First-principles data

Task: estimate the r²SCAN result for an In atom (bonded to 5 O and 1 H; to 6 O without the defect; 2.30 Å from the defect) at an O vacancy holding one H (charge +1; as H on metal; the missing O was bonded to 4 In; nearest metals In at 1.9 Å, In at 2.3 Å, In at 2.3 Å, In at 2.4 Å and In at 3.8 Å) in amorphous indium gallium zinc oxide with an atomic ratio of In:Ga:Zn = 5:1:6 (remark: such values missed their lab check, which had only other elements; a learned potential made the glass).
Answer: quadrupole coupling C_Q of ¹¹⁵In -264 MHz and field-gradient asymmetry η 0.53

Q: What does HSE06 on r²SCAN geometries give for an In atom (bonded to 5 O; 3.55 Å from the defect) at an O vacancy (charge 0; the missing O was bonded to 1 In, 1 Ga and 2 Zn; nearest metals Zn at 1.7 Å, In at 1.7 Å, Ga at 2.0 Å, Zn at 2.4 Å and Zn at 3.5 Å) in amorphous In-Ga-Zn oxide (In:Ga:Zn = 2:1:3) (remark: such values missed their lab check, which had only other elements; a learned potential made the glass; it may ionize in a larger cell; includes a lasting rearrangement of the glass; the sign means little, as η is near 1)?
A: The quadrupole coupling C_Q of ¹¹⁵In is 190 MHz.

Q: What does LAK on r²SCAN geometries give for an In atom (with a share of the trapped electrons; neighbours O at 2.16, 2.19 and 2.20 Å; nearest metal Zn at 2.75 Å; 3.31 Å from the defect) at interstitial H (charge -1; as a hydroxyl; nearest metals Zn at 2.4 Å, Zn at 2.5 Å, Zn at 2.6 Å, In at 2.8 Å and Zn at 3.1 Å) in amorphous indium gallium zinc oxide with an atomic ratio of In:Ga:Zn = 1:1:2 (remark: such values missed their lab check, which had only other elements; a learned potential made the glass; it may ionize in a larger cell; metals trap two of the electrons, and in HSE06 such forms are almost never as stable as charge +1)?
A: The quadrupole coupling C_Q of ¹¹⁵In is -237 MHz and the field-gradient asymmetry η is 0.80.

Q: What does r²SCAN give for an In atom (bonded to 6 O; 3.71 Å from the defect) at an O vacancy (charge +2; the missing O was bonded to 4 In; nearest metals In at 2.3 Å, In at 2.4 Å, In at 2.4 Å, In at 2.8 Å and In at 3.4 Å) in amorphous In-Ga-Zn oxide (In:Ga:Zn = 10:1:1) (remark: such values missed their lab check, which had only other elements; a learned potential made the glass)?
A: The quadrupole coupling C_Q of ¹¹⁵In is -248 MHz and the field-gradient asymmetry η is 0.80.

Q: What does r²SCAN with semicore states give for an In atom (bonded to 5 O at 2.08 to 2.21 Å) in amorphous InGaZnO4 cooled from the melt at 3 K/ps (defect-free, quenched sample 7) (remark: such values missed their lab check, which had only other elements; a learned potential made the glass)?
A: The quadrupole coupling C_Q of ¹¹⁵In is -151 MHz.

Q: What does LAK on r²SCAN geometries give for an In atom (bonded to 5 O; 2.81 Å from the defect) at interstitial H (charge -1; as a hydroxyl; nearest metals Zn at 2.3 Å, Ga at 2.4 Å, Zn at 2.7 Å, In at 2.8 Å and Ga at 2.8 Å) in amorphous In-Ga-Zn oxide (In:Ga:Zn = 3:1:2) (remark: such values missed their lab check, which had only other elements; a learned potential made the glass; it may ionize in a larger cell; metals trap two of the electrons, and in HSE06 such forms are almost never as stable as charge +1; includes a lasting rearrangement of the glass)?
A: The quadrupole coupling C_Q of ¹¹⁵In is -163 MHz.

Task: estimate the LAK on r²SCAN geometries result for an In atom (neighbours O at 2.04, 2.06, 2.12, 2.19 and 2.43 Å; nearest metal In at 3.13 Å; 2.64 Å from the defect) at an O vacancy (charge +2; the missing O was bonded to 4 In; nearest metals In at 2.5 Å, In at 2.6 Å, In at 2.6 Å, In at 2.8 Å and In at 3.3 Å) in amorphous-phase In2O3 (remark: such values missed their lab check, which had only other elements; a learned potential made the glass).
Answer: quadrupole coupling C_Q of ¹¹⁵In -316 MHz and field-gradient asymmetry η 0.75

Q: What does HSE06 on r²SCAN geometries give for an In atom (bonded to 6 O; 3.99 Å from the defect) at an O vacancy (charge +2; the missing O was bonded to 3 In and 1 Ga; nearest metals In at 2.0 Å, In at 2.4 Å, In at 2.7 Å, Ga at 2.9 Å and In at 3.2 Å) in amorphous indium gallium zinc oxide with an atomic ratio of In:Ga:Zn = 4:2:3 (remark: such values missed their lab check, which had only other elements; a learned potential made the glass)?
A: The quadrupole coupling C_Q of ¹¹⁵In is -135 MHz.

Task: estimate the r²SCAN result for an In atom (bonded to 5 O at 2.10 to 2.33 Å) in amorphous In-Zn mixed oxide with a molar In-to-Zn ratio of 5:1 (defect-free, quenched sample 1) (remark: such values missed their lab check, which had only other elements; a learned potential made the glass).
Answer: quadrupole coupling C_Q of ¹¹⁵In -276 MHz and field-gradient asymmetry η 0.58

Task: estimate the r²SCAN result for an In atom (bonded to 6 O; 3.45 Å from the defect) at interstitial H (charge -1; as a hydroxyl; nearest metals Zn at 2.3 Å, Zn at 2.4 Å, In at 2.5 Å, In at 2.7 Å and In at 3.3 Å) in amorphous indium gallium zinc oxide with an atomic ratio of In:Ga:Zn = 2:1:2 (remark: such values missed their lab check, which had only other elements; a learned potential made the glass; metals trap two of the electrons, and in HSE06 such forms are almost never as stable as charge +1; includes a lasting rearrangement of the glass).
Answer: quadrupole coupling C_Q of ¹¹⁵In -230 MHz and field-gradient asymmetry η 0.24

Task: estimate the HSE06 on r²SCAN geometries result for an In atom (bonded to 6 O at 2.12 to 2.40 Å) in amorphous In-Ga mixed oxide with a molar In-to-Ga ratio of 1:5 (defect-free, quenched sample 2) (remark: such values missed their lab check, which had only other elements; a learned potential made the glass).
Answer: quadrupole coupling C_Q of ¹¹⁵In 164 MHz

Task: estimate the r²SCAN with semicore states result for an In atom (bonded to 5 O at 2.06 to 2.21 Å) in amorphous indium gallium zinc oxide with an atomic ratio of In:Ga:Zn = 4:1:1 (defect-free, quenched sample 1) (remark: such values missed their lab check, which had only other elements; a learned potential made the glass).
Answer: quadrupole coupling C_Q of ¹¹⁵In -279 MHz

Task: estimate the HSE06 on r²SCAN geometries result for an In atom (bonded to 5 O at 2.10 to 2.24 Å) in amorphous indium gallium zinc oxide with an atomic ratio of In:Ga:Zn = 3:1:1 (defect-free, quenched sample 4) (remark: such values missed their lab check, which had only other elements; a learned potential made the glass).
Answer: quadrupole coupling C_Q of ¹¹⁵In 177 MHz

Task: estimate the HSE06 on r²SCAN geometries result for an In atom (bonded to 6 O; 3.83 Å from the defect) at interstitial H (charge -1; as H on metal; nearest metals In at 1.8 Å, Ga at 2.1 Å, In at 2.3 Å, Ga at 3.3 Å and In at 3.4 Å) in amorphous In-Ga mixed oxide with a molar In-to-Ga ratio of 1:1 (remark: such values missed their lab check, which had only other elements; a learned potential made the glass; usually not the lowest form at this charge).
Answer: quadrupole coupling C_Q of ¹¹⁵In -274 MHz

Task: estimate the HSE06 on r²SCAN geometries result for an In atom (with a share of the trapped electrons; neighbours O at 2.10, 2.14 and 2.19 Å; nearest metal Ga at 2.64 Å; 2.02 Å from the defect) at an O vacancy (charge 0; the missing O was bonded to 1 In and 2 Ga; nearest metals Ga at 2.0 Å, In at 2.0 Å, Ga at 2.7 Å, Ga at 3.2 Å and In at 3.5 Å) in amorphous In-Ga oxide (In:Ga = 3:1) (remark: such values missed their lab check, which had only other elements; a learned potential made the glass).
Answer: quadrupole coupling C_Q of ¹¹⁵In -421 MHz and field-gradient asymmetry η 0.21

Q: What does r²SCAN give for an In atom (bonded to 5 O at 2.05 to 2.28 Å) in amorphous indium gallium zinc oxide with an atomic ratio of In:Ga:Zn = 1:2:1 (defect-free, quenched sample 4) (remark: such values missed their lab check, which had only other elements; a learned potential made the glass)?
A: The quadrupole coupling C_Q of ¹¹⁵In is -233 MHz and the field-gradient asymmetry η is 0.59.